Computed values

monoclinic Ba2BiTaO6, biaxially strained by -1% in the (001) plane | PET-OMAD-S (machine-learned potential) | E_strain: 1.761 meV per atom | mean in-plane stress σ∥ (positive = tensile): -1.808 GPa
Ge3SiO8 [P2], +1% biaxial strain in the (001) plane | PET-OMat-S (machine-learned potential) | E_strain: 2.399 meV per atom | mean in-plane stress σ∥ (positive = tensile): 4.126 GPa
HfZrS4 [P-3m1], uniaxially strained by -4.5% along [1-100], zero transverse strain | MACE-MPA-0+D3(BJ) (machine-learned potential) | E_strain: 23.03 meV per atom | uniaxial stress σ (positive in tension): -7.702 GPa
Al2AsPO8 [I-4], biaxially strained by +1.2% in the (001) plane | GGA-PBEsol | E_strain: 0.247 meV per atom | mean in-plane stress σ∥ (positive = tensile): 0.418 GPa
GeSi2O6 [C222], +0.5% uniaxial strain along [100] | r2SCAN meta-GGA | E_strain: 0.144 meV per atom | uniaxial stress σ (positive in tension): 0.634 GPa
WMoO6 [Fm-3m], biaxially strained by +2.4% in the (001) plane, cell otherwise fixed | GGA-PBEsol | E_strain: 24.92 meV per atom | mean in-plane stress σ∥ (positive = tensile): 12.70 GPa
In4AsN3 [P-43m], uniaxial [111] strain of +1.5% | PET-MAD-S 1.6 (machine-learned potential) | E_strain: 1.897 meV per atom | uniaxial stress σ (positive in tension): 2.206 GPa
Ga3B2As4Sb [R3m], +2% biaxial strain in the (0001) plane | GGA-PBE | E_strain: 7.680 meV per atom | mean in-plane stress σ∥ (positive = tensile): 2.858 GPa